DFT results

At the r²SCAN and HSE06 level, AgZn₃(CO₃)₄ in C2, monoclinic (remark: signs depend on the cell's orientation) shows a piezoelectric stress constant (e14) of -0.04 C m⁻², a piezoelectric stress constant (e16) of 0.11 C m⁻², a piezoelectric stress constant (e21) of 0.17 C m⁻², a piezoelectric stress constant (e22) of 0.03 C m⁻², a piezoelectric stress constant (e23) of 0.31 C m⁻² and a piezoelectric stress constant (e25) of -0.10 C m⁻².
According to PBEsol on HSE06 bands, electrons in AgCd2GaSe4 in I-42m has a conductivity effective mass m*a (300 K) of 0.13 m_0 and a conductivity effective mass along the c axis at 300 K of 0.12 m_0.
At the HSE06 with spin–orbit coupling level, ordered W₀.₈₇₅Mo₀.₁₂₅Se₂ in P-6m2, hexagonal shows an intrinsic σ/τ at 900 K of 0.0021 ×10¹⁸ per Ω m s.
According to r2SCAN meta-GGA, tetragonal La-1111 (300 K) has a median velocity of phonons carrying heat along the worst-conducting direction of 1.9 km/s and a median relaxation time of heat-carrying phonons along the lowest-κ direction of 41 ps.